DFT results

Compound  Symmetry  System  Method  Electron affinity [eV]
ordered Cd$_{0.5}$Zn$_{0.5}$S$_{0.5}$Se$_{0.5}$(11$\bar{2}$0) surface  P3m1  6.1 Å film  DFT (PBE)  3.94